DFT results

r2SCAN run on (100)-oriented Cs2IrCl4Br2 surface in I4/mmm, #139, 11.1 Å slab finished: surface energy γ = 0.13 J/m^2
PET-OMat-S (machine-learned potential) run on MgCdZnTe3 in Imm2, #44 (remark: without LO-TO splitting) finished: highest phonon wavenumber at q = 0 (without LO–TO splitting) = 264 cm-1
PBEsol run on EuLaI4 in C2/c, #15, Hf replacing Eu, substituted fraction x = 1/4 finished: mean distance between the dopant and its 8 nearest neighbours = 3.178 Å, volume change per atom = 5.292 %
HISS run on Hf2Pt2S3Se5, sheet finished: calculated widest DOS gap near the Fermi level EF = 1.642 eV, calculated E_LUMO − E_HOMO = 1.642 eV
PBEsol run on CsRbBi2O5 in P1, #1 finished: electron effective mass m* = 1.44 mₑ
r2SCAN run on (110)-oriented Ta3WMo surface in C2/m, #12, 8.6 Å slab finished: surface energy γ = 3.23 J/m^2
vdW-DF3-opt2 run on (110)-oriented gallium niobate surface in I4_1md, #109, 4.6 Å slab finished: CBM depth below vacuum = 4.77 eV
PBEsol run on silicon carbide in C2, #5, Ga replacing Si (site 2 of 3), substituted fraction x = 1/15 (remark: doubtful: two programs disagree under PBEsol) finished: energy of substitution = -0.35 eV